InGaPAs in Cm, no. 8, (010) surface plane, 10.3 Å thick layer by DFT (PBE) => computed band gap 1.07 eV
K₂Mg₂SbAs in Imma, no. 74 by HSE06 hybrid DFT => computed band gap 2.02 eV